Computed values

| Compound | Symmetry | Case | Theory | Remark | Result |
|---|---|---|---|---|---|
| orthorhombic LaYO3 | Pnma | at 6 GPa | r2SCAN meta-GGA | - | volume 14.7 Å³/atom |
| C5Si4Ti | P3m1 | - | r2SCAN+D3(BJ) | - | electron effective mass 1.03 m_e |
| MgScNS | P4/mmm | - | RPA@r2SCAN | - | formation energy -1.56 eV/atom |
| Ba2SeTe | R-3m | - | GLLB-SC | - | calculated band gap 3.42 eV |
| In5NSb4 | I-4 | - | PBEsol+D3(BJ) | - | calculated band gap 0.00 eV |
| YZn5 | F-43m | - | optPBE-vdW | - | density of states within about 0.2 eV of the Fermi level 0.409 states/eV per atom |
| TaP2 (tantalum diphosphide) | P6/mmm | - | MS1 | - | density of states within about 0.2 eV of the Fermi level 0.621 states/eV per atom; mean Fermi velocity 6.673 10⁵ m/s |
| Ga4GeS2Si | I-4 | - | WC | - | calculated band gap 0.90 eV |
| Ca3Nb2O8 | C2/m | - | MACE-MPA-0 (machine-learned potential) | - | bulk modulus 79 GPa |
| SrAu2Al3 | P6/mmm | - | PET-OMAD-S (machine-learned potential) | - | elastic constant C44 42.19 GPa; Poisson's ratio (Hill average) 0.281; longitudinal speed of sound in a polycrystal 4.204 km/s; transverse speed of sound in a polycrystal 2.322 km/s; elastic Debye temperature 286.4 K |
| AgCl6Cs2Rh | Fm-3m | - | GGA-PBEsol | - | bulk modulus 38 GPa |
| ordered AlP0.5Sb0.5 | Pmc2_1 | -1.2% uniaxial strain along [001] | GGA-PBEsol | - | calculated band gap 0.76 eV |
| S2Sc3 | R-3m | +1.2% uniaxial strain along [0001] | GGA-PBEsol | - | volume 19.0 Å³/atom |
| Li2ZrCl6 (lithium hexachlorozirconate) | R-3 | - | rVV10 | - | lowest optical phonon at the zone centre (negative if imaginary) 87.08 cm⁻¹ |
| BNbO4 | F-43m | +2% biaxial strain in the (001) plane, other dimensions held | r2SCAN+D3(BJ) | without LO-TO splitting | highest zone-center phonon 1075 cm-1 |
| MgCdHg2Te4 | Cm | - | GGA-PBEsol | - | bulk modulus 40 GPa |